## bare, unpassivated (-111) surface of the monoclinic polymorph of ZrO2, F atom (bonded to Xe) of intact adsorbed XeF2, at a coverage of 0.75/nm²
r2SCAN+rVV10 results
remark: at best metastable, as a reacted form is lower
r(F-Xe): 1.96 Å
height above the topmost non-hydrogen atom of the adsorbate-free surface: 3.1 Å